First-principles data

Formula & System & Method & Remark & Result \\
\hline
a-HfO$_{2}$ (6.7 OH/nm²) & reaction O-H* + PCl3 → O-PCl2* + HCl, 10 Pa gas pressure, 1.19 nm² cell & transition-state theory on rev-vdW-DF2//r2SCAN+rVV10 & this method missed its lab check on sticking probabilities; one patch of a glass that a learned potential made; other bonds change too; the adsorbed product is no minimum; with estimated vibrations & log10 of the net turnover frequency in s⁻¹ at 150 °C, neglecting competing reactions 0.7; log10 of the net turnover frequency in s⁻¹ at 250 °C, neglecting competing reactions 0.3; log10 of the net turnover frequency in s⁻¹ at 350 °C, neglecting competing reactions 0.1; log10 of the net turnover frequency in s⁻¹ at 450 °C, neglecting competing reactions -0.1 \\
methylated amorphous SiO$_{2}$ with 2.8 Si-CH$_{3}$/nm² and 1.4 OH/nm² (model of SiOCH) & reaction O-H* + Mo(C6H6)2 → O-Mo(C6H6)(C6H6·H)*, 10 Pa gas pressure, 1.45 nm² cell & transition-state theory on r2SCAN+rVV10 & this method missed its lab check on sticking probabilities; a lower path may exist; a structure isn't fully relaxed; one patch of a glass that a learned potential made; the product can fall back, so it assumes a further step that takes 1 s; the slab may have a lower form & log10 of the net turnover frequency in s⁻¹ at 150 °C, neglecting competing reactions -9.3; log10 of the net turnover frequency in s⁻¹ at 250 °C, neglecting competing reactions -10.1; log10 of the net turnover frequency in s⁻¹ at 350 °C, neglecting competing reactions -10.6; log10 of the net turnover frequency in s⁻¹ at 450 °C, neglecting competing reactions -11.0 \\
clean ruthenium (0001) surface & reaction Ru(tmm)(CO)3 → C7H5O3Ru* + H* (by C-H scission; Ru(tmm)(CO)3 = tricarbonyl(trimethylenemethane)ruthenium) at a full inhibitor layer of HCOOH (bound by HCOOH → CHO2* + ½ H2; 7.6 per nm²), 10 Pa gas pressure, 1.57 nm² cell & transition-state theory on rev-vdW-DF2//r2SCAN+rVV10 & not checked against measurements; a higher saddle may lie on the way; an unconfirmed saddle; assumes that the H is carried off; the inhibitors move aside, over an unknown barrier; with estimated vibrations & log10 of the net turnover frequency in s⁻¹ at 150 °C, neglecting competing reactions -32.7; log10 of the net turnover frequency in s⁻¹ at 250 °C, neglecting competing reactions -26.7; log10 of the net turnover frequency in s⁻¹ at 350 °C, neglecting competing reactions -22.6 \\
clean tungsten (110) surface & reaction HfCp(NMe2)3 → Hf(C5H5)(NMe2)2* + NMe2* (HfCp(NMe2)3 = (cyclopentadienyl)tris(dimethylamido)hafnium) at a full inhibitor layer of benzaldehyde (bound by benzaldehyde → C7H5O* + ½ H2; 2.0 per nm²), 10 Pa gas pressure, 1.48 nm² cell & transition-state theory on optB88-vdW//r2SCAN+rVV10 & not checked against measurements; from a constrained structure, not a true saddle; the final products' energy is unknown; the inhibitors move aside, over an unknown barrier; with estimated vibrations & log10 of the net turnover frequency in s⁻¹ at 150 °C, neglecting competing reactions -32.6; log10 of the net turnover frequency in s⁻¹ at 250 °C, neglecting competing reactions -27.8; log10 of the net turnover frequency in s⁻¹ at 350 °C, neglecting competing reactions -24.4 \\
bare cubic TaN(100), distorted & reaction Hf(MeCp)2Me(OMe) → Hf(MeCp)2(OMe)* + Me* (Hf(MeCp)2Me(OMe) = methoxo(methyl)bis(methylcyclopentadienyl)hafnium), 1.54 nm² cell, gas at 10 Pa & transition-state theory on r2SCAN+rVV10 & this method missed its lab check on sticking probabilities; a structure isn't fully relaxed; its electronic state is in doubt; no saddle was found; the ideal slab's distortion is peculiar to this cell; the product can fall back, so it assumes a further step that takes 1 s & log10 of the net turnover frequency in s⁻¹ at 150 °C, neglecting competing reactions 4.1; log10 of the net turnover frequency in s⁻¹ at 250 °C, neglecting competing reactions 4.1; log10 of the net turnover frequency in s⁻¹ at 350 °C, neglecting competing reactions 3.7; log10 of the net turnover frequency in s⁻¹ at 450 °C, neglecting competing reactions 1.1 \\
amorphous Si$_{3}$N$_{4}$ with surface densities of 4.3 NH$_{2}$ and 4.3 NH per nm² & reaction C5H7O2* + H2 → Hacac + H* at a full inhibitor layer of acetylacetone (enol) (bound by Hacac + NH2* → C5H7O2* + NH3; 3.4 per nm²), 10 Pa gas pressure, 1.16 nm² cell & transition-state theory on r2SCAN+rVV10 & this method missed its lab check on layers' densities and losses; a higher saddle may lie on the way; its edge-sharing tetrahedra may be unusually reactive; one patch of a glass that a learned potential made; the loss may only thin the layer; the slab has a lower form & log10 of the net turnover frequency in s⁻¹ at 150 °C, neglecting competing reactions -21.0; log10 of the net turnover frequency in s⁻¹ at 250 °C, neglecting competing reactions -16.5; log10 of the net turnover frequency in s⁻¹ at 350 °C, neglecting competing reactions -13.4; log10 of the net turnover frequency in s⁻¹ at 450 °C, neglecting competing reactions -11.2 \\
bare Mo(110) & reaction MoO2Cl2 → MoO2Cl* + Cl* at a full inhibitor layer of benzotriazole (bound by benzotriazole → C6H5N3*; 2.0 per nm²), 1.54 nm² cell, gas at 10 Pa & transition-state theory on rev-vdW-DF2//r2SCAN+rVV10 & not checked against measurements; the inhibitors move aside, over an unknown barrier; the product can fall back, so it assumes a further step that takes 1 s; with estimated vibrations & log10 of the net turnover frequency in s⁻¹ at 250 °C, neglecting competing reactions -2.5; log10 of the net turnover frequency in s⁻¹ at 400 °C, neglecting competing reactions -1.9; log10 of the net turnover frequency in s⁻¹ at 550 °C, neglecting competing reactions -1.6 \\
bare (100) face of TiN & reaction WCl5 → WCl4* + Cl* at a full inhibitor layer of butanethiol (bound by BuSH → C4H9S* + ½ H2; 5.6 per nm²), 10 Pa gas pressure, 1.78 nm² cell & transition-state theory on optB88-vdW//r2SCAN+rVV10 & not checked against measurements; from a constrained structure, not a true saddle; other bonds change too; the inhibitors move aside, over an unknown barrier; the product can fall back, so it assumes a further step that takes 1 s; the reference layer relaxed to a lower form; the top may be a constrained point on the way into the layer; with estimated vibrations & log10 of the net turnover frequency in s⁻¹ at 250 °C, neglecting competing reactions -24.8; log10 of the net turnover frequency in s⁻¹ at 400 °C, neglecting competing reactions -22.6; log10 of the net turnover frequency in s⁻¹ at 550 °C, neglecting competing reactions -21.2 \\
a-Ta$_{2}$O$_{5}$ (4.7 OH/nm²) & reaction [C5H7O2]* + HfCl4 → Cl* + [C5H7O2]HfCl3* at a full inhibitor layer of acetylacetone (enol) (bound by Hacac + OH* → C5H7O2* + H2O; 3.1 per nm²), less one molecule per cell,, 10 Pa gas pressure, 1.27 nm² cell & transition-state theory on HSE06-D3(BJ)//r2SCAN+rVV10 & not checked against measurements; a higher saddle may lie on the way; from a constrained structure, not a true saddle; one patch of a glass that a learned potential made; the product can fall back, so it assumes a further step that takes 1 s; the slab has a lower form; with estimated vibrations & log10 of the net turnover frequency in s⁻¹ at 150 °C, neglecting competing reactions -20.1; log10 of the net turnover frequency in s⁻¹ at 250 °C, neglecting competing reactions -16.2; log10 of the net turnover frequency in s⁻¹ at 350 °C, neglecting competing reactions -13.6 \\
a-Al$_{2}$O$_{3}$ (7.2 OH/nm²) & reaction O-H* + Ru(EtCp)2 → O-Ru(EtCp)* + EtCpH (Ru(EtCp)2 = bis(ethylcyclopentadienyl)ruthenium) at a full inhibitor layer of ethanol (bound by EtOH + OH* → C2H5O* + H2O; 5.4 per nm²), 10 Pa gas pressure, 1.11 nm² cell & transition-state theory on HSE06-D3(BJ)//r2SCAN+rVV10 & not checked against measurements; a higher saddle may lie on the way; from a constrained structure, not a true saddle; one patch of a glass that a learned potential made; the slab has a lower form; with estimated vibrations & log10 of the net turnover frequency in s⁻¹ at 150 °C, neglecting competing reactions -50.8; log10 of the net turnover frequency in s⁻¹ at 250 °C, neglecting competing reactions -41.6; log10 of the net turnover frequency in s⁻¹ at 350 °C, neglecting competing reactions -35.3 \\
clean copper (111) surface & reaction Ru(EtCp)2 → C14H17Ru* + H* (by C-H scission; Ru(EtCp)2 = bis(ethylcyclopentadienyl)ruthenium) at a full inhibitor layer of butylamine (bound by BuNH2 → C4H10N* + ½ H2; 6.1 per nm²), less one molecule per cell,, 10 Pa gas pressure, 1.48 nm² cell & transition-state theory on rev-vdW-DF2//r2SCAN+rVV10 & not checked against measurements; an unconfirmed saddle; assumes that the H is carried off; with estimated vibrations & log10 of the net turnover frequency in s⁻¹ at 150 °C, neglecting competing reactions -20.3; log10 of the net turnover frequency in s⁻¹ at 250 °C, neglecting competing reactions -16.6; log10 of the net turnover frequency in s⁻¹ at 350 °C, neglecting competing reactions -14.0 \\
Cu2O(100) with 5.6 bridging OH per nm² (a model of copper's native oxide), carrying the product of O-H* + RuO4 → O-RuO3(OH)* & reaction RuO3(OH)* + H2 → RuHO3* + H2O, 10 Pa gas pressure, 1.43 nm² cell & transition-state theory on HSE06-D3(BJ)//r2SCAN+rVV10 & not checked against measurements; a higher saddle may lie on the way; a lower path may exist; a spin crossing wasn't calculated; its electronic state is in doubt; the precursor's own reaction is doubtful; with estimated vibrations & log10 of the net turnover frequency in s⁻¹ at 150 °C, neglecting competing reactions -12.5; log10 of the net turnover frequency in s⁻¹ at 250 °C, neglecting competing reactions -9.6; log10 of the net turnover frequency in s⁻¹ at 350 °C, neglecting competing reactions -7.6; log10 of the net turnover frequency in s⁻¹ at 450 °C, neglecting competing reactions -6.1 \\
clean TiSi$_{2}$(001) with the C54 structure & reaction HfCl4 → HfCl3* + Cl* at a full inhibitor layer of (dimethylamino)trimethylsilane (bound by SiMe3(NMe2) → SiC3H9* + C2H6N*; 1.3 per nm²), 10 Pa gas pressure, 1.57 nm² cell & transition-state theory on rev-vdW-DF2//r2SCAN+rVV10 & not checked against measurements; from a constrained structure, not a true saddle; the inhibitors move aside, over an unknown barrier; the slab has a lower form; the top may be a constrained point on the way into the layer; with estimated vibrations & log10 of the net turnover frequency in s⁻¹ at 150 °C, neglecting competing reactions 2.0; log10 of the net turnover frequency in s⁻¹ at 250 °C, neglecting competing reactions 1.5; log10 of the net turnover frequency in s⁻¹ at 350 °C, neglecting competing reactions 1.3 \\
hydroxylated monoclinic ZrO$_{2}$ ($\bar{1}$11) surface with a bridging OH density of 4.5 nm⁻² & reaction O-H* + MoO2Cl2 → O-MoO2Cl* + HCl at a full inhibitor layer of acetylacetone (enol) (bound by Hacac + OH* → C5H7O2* + H2O; 3.0 per nm²), less one molecule per cell,, 10 Pa gas pressure, 1.33 nm² cell & transition-state theory on optB88-vdW//r2SCAN+rVV10 & not checked against measurements; from a constrained structure, not a true saddle; the reference layer relaxed to a lower form; with estimated vibrations & log10 of the net turnover frequency in s⁻¹ at 250 °C, neglecting competing reactions 4.2; log10 of the net turnover frequency in s⁻¹ at 400 °C, neglecting competing reactions 4.2; log10 of the net turnover frequency in s⁻¹ at 550 °C, neglecting competing reactions 4.1 \\
a-TiO$_{2}$ (4.1 OH/nm²) & reaction butanal → C4H7O* + H* (as an enolate), 10 Pa gas pressure, 1.46 nm² cell & transition-state theory on HSE06-D3(BJ)//r2SCAN+rVV10 & r2SCAN+rVV10 missed its lab check on sticking probabilities; a by-product's leaving isn't counted; one patch of a glass that a learned potential made; the product can fall back, so it assumes a further step that takes 1 s; with estimated vibrations & log10 of the net turnover frequency in s⁻¹ at 150 °C, neglecting competing reactions -9.2; log10 of the net turnover frequency in s⁻¹ at 250 °C, neglecting competing reactions -10.0; log10 of the net turnover frequency in s⁻¹ at 350 °C, neglecting competing reactions -10.7; log10 of the net turnover frequency in s⁻¹ at 450 °C, neglecting competing reactions -11.2 \\